{"compound": "HfNbBN", "space_group": "R3m", "method": "GAM", "E_f [eV/atom]": -0.53}
{"compound": "orthorhombic Pb2S3Sr", "space_group": "Immm, no. 71", "method": "r²SCAN", "min. optical phonon freq. at Γ (imag. as negative) [cm⁻¹]": 37.98}
{"compound": "orthorhombic Cs2I2KNaO", "space_group": "Immm, no. 71", "system": "+2.4% biaxial strain parallel to (001)", "method": "r²SCAN", "remark": "without LO-TO splitting", "maximum zone-center phonon frequency (no LO-TO splitting) [cm⁻¹]": 282}
{"compound": "orthorhombic Mg2O4Sn", "space_group": "Pbam, no. 55", "system": "at the lattice parameters of Cd2SnO4", "method": "HSE06", "calculated Eg [eV]": 3.61}
{"compound": "tetragonal O6ScSr2Ta", "space_group": "I4/m, no. 87", "method": "r²SCAN", "remark": "without LO-TO splitting", "maximum zone-center phonon frequency (no LO-TO splitting) [cm⁻¹]": 841}
{"compound": "double perovskite Ba2NbO6Sc", "method": "GAM", "average volume per atom [Å³/atom]": 14.5}
{"compound": "tetragonal ordered Ti0.5Hf0.5CuGe2", "space_group": "P4mm, no. 99", "method": "PBEsol", "remark": "without LO-TO splitting", "maximum zone-center phonon frequency (no LO-TO splitting) [cm⁻¹]": 256}
{"compound": "tetragonal ordered Mg0.4Cd0.2Zn0.4O", "space_group": "I-4m2, no. 119", "method": "HSE06", "Debye temperature from elastic wave velocities [K]": 415.5}
{"compound": "rhombohedral As4BGa2In", "space_group": "R3m, no. 160", "system": "-2.4% biaxial strain parallel to (0001)", "method": "PET-MAD-S 1.6 (machine-learned potential)", "min. optical phonon freq. at Γ (imag. as negative) [cm⁻¹]": 42.86}
{"compound": "orthorhombic Ni2V", "space_group": "Cmcm, no. 63", "method": "LDA", "electronic density of states near the Fermi level (within about 0.2 eV) [states/eV per atom]": 1.014, "spin polarization around the Fermi energy [%]": -1.20, "maximum site-projected spin moment [μ_B]": 0.284}
{"compound": "hexagonal Ge2Hf", "space_group": "P6222, no. 180", "system": "at the lattice parameters of TaGe2", "method": "PBEsol", "calculated Eg [eV]": 0.00, "experiment": "unstrained Ge2Hf (Cmcm): band gap = 0 eV (a metal, no gap)"}
{"compound": "hexagonal InO2Ti4Zn", "space_group": "P-6m2, no. 187", "system": "-1.2% biaxial strain parallel to (10-10)", "method": "r2SCAN+D3(BJ)-ATM+SOC", "electronic density of states near the Fermi level (within about 0.2 eV) [states/eV per atom]": 0.641, "strain energy Es [meV atom⁻¹]": 3.198, "mean in-plane normal stress in the tension-positive convention [GPa]": -3.308}
{"compound": "tetragonal AlBGa2N4", "space_group": "P-42m, no. 111", "method": "SOGGA", "average electron effective mass [m_0]": 0.29}
{"compound": "Sr2Y2AgAuSe2Te4", "space_group": "Amm2", "method": "HLE16", "average electron effective mass [m_0]": 0.76}
{"compound": "monoclinic ordered Al1.5In0.5S3", "space_group": "Cm, no. 8", "method": "r²SCAN", "average volume per atom [Å³/atom]": 25.6}
{"compound": "tetragonal MnSiZn", "space_group": "P4/nmm, no. 129", "method": "PBEsol", "remark": "not the ground state", "bulk modulus B0 [GPa]": 140}
{"compound": "monoclinic H2Rb2SSe", "space_group": "Pm, no. 6", "method": "r²SCAN", "average electron effective mass [m_0]": 0.39}
{"compound": "cubic Mo3Pb", "space_group": "Pm-3n, no. 223", "method": "LDA", "electronic density of states near the Fermi level (within about 0.2 eV) [states/eV per atom]": 0.634}
{"compound": "rhombohedral ordered Mg0.8Zn0.2S0.6Se0.4", "space_group": "R3m, no. 160", "system": "-1% biaxial strain parallel to (0001)", "method": "optPBE-vdW", "calculated direct band gap [eV]": 2.147}
{"compound": "cubic HgRb2Se", "space_group": "Fm-3m, no. 225", "method": "PBEsol", "bulk modulus B0 [GPa]": 18}
{"compound": "Sr4SbCl5", "space_group": "Immm", "method": "PET-OMat-S (machine-learned potential)", "min. optical phonon freq. at Γ (imag. as negative) [cm⁻¹]": 38.92}
{"compound": "CaCuSi3", "space_group": "I4mm", "method": "r²SCAN", "phonon-limited basal-plane resistivity at 300 K [μΩ·cm]": 10.85, "300 K lattice-scattering resistivity along c [μΩ·cm]": 44.72, "electron-phonon interaction constant lambda": 0.409, "electron mean free path at 300 K [nm]": 12.92}
{"compound": "trigonal FrLi3S2", "space_group": "P-3m1, no. 164", "method": "PBEsol", "remark": "without LO-TO splitting", "maximum zone-center phonon frequency (no LO-TO splitting) [cm⁻¹]": 661}
{"compound": "AuAg3", "space_group": "I4/mmm", "method": "vdW-DF3-opt2", "remark": "without LO-TO splitting", "maximum zone-center phonon frequency (no LO-TO splitting) [cm⁻¹]": 167}
{"compound": "LaRu2In2C", "space_group": "P4/mmm", "method": "r²SCAN", "average volume per atom [Å³/atom]": 18.4}
{"compound": "tetragonal CuZnZr2", "space_group": "P4/mmm, no. 123", "method": "HSE06", "average volume per atom [Å³/atom]": 18.0}
{"compound": "monoclinic Ge2InO7Sc", "space_group": "C2, no. 5", "method": "HSE06+BSE", "index of refraction at 589 nm (excitons included)": 2.019}
{"compound": "monoclinic ordered Sb2Se0.5Te2.5", "space_group": "C2/m, no. 12", "method": "rVV10", "E_f [eV/atom]": -0.15}
{"compound": "Y2Ru2Ga", "space_group": "Immm", "method": "r²SCAN", "E_f [eV/atom]": -0.52}
{"compound": "hexagonal AgCuFe2O4", "space_group": "P-6m2, no. 187", "method": "HSE03", "remark": "doubtful: the run may have ended in a false, metastable or unconverged electronic or spin state", "net magnetization [μ_B/atom]": 0.25}
{"compound": "monoclinic H3Nb2S6Ta", "space_group": "Cm, no. 8", "method": "rVV10", "directionally averaged hole effective mass (harmonic mean) [m_0]": 1.048, "arithmetic mean of the Voigt and Reuss shear moduli [GPa]": 34.07, "Hill-averaged Young's modulus [GPa]": 85.62, "Poisson's ratio from the Hill-averaged bulk and shear moduli": 0.257}
{"compound": "PbRhCl6", "space_group": "R-3m", "method": "SevenNet-l3i5 (machine-learned potential)", "remark": "doubtful: it relaxed to a cell whose proportions differ from the given one's by over 8%", "min. optical phonon freq. at Γ (imag. as negative) [cm⁻¹]": -38.26}